1. Li2FeO3 [P21/c], double counting: following, kelvin: 600: PBEsol+DMFT at 600 K, paramagnetic calculated energy gap of the paramagnetic state from dynamical mean-field theory 0.6 eV, maximum persistent local magnetic moment along one axis in the paramagnetic state (DMFT) 3.8 μ_B, largest instantaneous local magnetic moment along one axis from DMFT 3.94 μ_B
2. Mn2CoCs2S4 [C222]: r²SCAN largest local moment 4.09 μ_B, saturation magnetisation μ_0M_s 0.00 T, ferromagnetic stabilization energy relative to the lowest competing magnetic order -209 meV per magnetic atom